Simulation summary

Crystal  Space group  System  Theory  Electron work function [eV]
TaW$_3$N$_6$  P6$_3$/mcm, No. 193  (11$\bar{2}$4) slab  DFT-r2SCAN  4.88
Sr$_2$Pt$_2$In  C2/c, No. 15  (1 0 1) slab  r2SCAN+rVV10  3.16